## RhCuAl (space group P3m1), external pressure of 9 GPa
rev-vdW-DF2 results
computed E_gap: 0.00 eV

## CdBi₂Te₄, two-dimensional crystal, in the MnBi₂Te₄ lattice
HSE results
computed E_gap: 1.24 eV

## KScTi₂O₆ (space group Amm2)
GGA-PBEsol results
computed E_gap: 2.50 eV

## monoclinic MnSb2S4 (space group C2/m), -0.75% biaxial strain in the (001) plane
HSEsol results
computed E_gap: 1.60 eV
experiment: unstrained MnSb2S4 (phase not stated): band gap 1.0 eV (600 to 750 K, thermal gap, electrical conductivity)

## Zn₂GeSiN₄ (space group P2₁)
r2SCAN+rVV10 results
computed E_gap: 3.16 eV

## Sb2O5 (space group P21/c)
HSE results
computed E_gap: 1.90 eV
experiment: Sb2O5 (phase not stated): band gap 3.0 eV (anodic passive film on the metal)

## PbIn₂O₄ (space group Ama2), shear strain of +2.25% between the [001] and [010] directions
HSE06@PBE results
computed E_gap: 3.60 eV

## monoclinic HfO2 (space group P21/c), +2.4% biaxial strain in the (001) plane
HSE06@PBE results
computed E_gap: 5.83 eV
experiment: unstrained HfO2 (monoclinic, P21/c): band gap 5.8 eV

## In₂AlAs₃ (space group Pm), uniaxial strain ∥ [100]: -1.2%
r²SCAN results
computed E_gap: 0.79 eV

## KNO3 (space group R3m)
GW (G0W0 from PBE) results
computed E_gap: 7.33 eV

## CuPt-type InGaP₂, under biaxial strain of -1.2% in the (101̄0) plane
GGA-PBE results
computed E_gap: 0.55 eV
experiment: unstrained Ga0.5In0.5P (CuPt-ordered, R3m): band gap 1.85 eV (298 K, ordered alloy, smallest gap observed)

## Cd₃ZnSe₂Te₂ (space group Cm), uniaxial strain ∥ [001]: -2%
HSE06@PBE results
computed E_gap: 1.26 eV

## InGa3P4 (space group P-4m2)
RPBE results
computed E_gap: 1.55 eV

## AgIn₂Bi₂ (space group I4mm)
PBE+D3(BJ) results
computed E_gap: 0.00 eV

## cubic CsGeBr₃ (space group Pm3̄m)
GGA-PBE results
computed E_gap: 0.58 eV

## HfSn3S3Se5 (space group Pm), -2.25% biaxial strain in the (001) plane, other dimensions held
r2SCAN0 results
remark: doubtful: the step to a band edge, which was taken from another method's bands, may not hold here
computed E_gap: 0.95 eV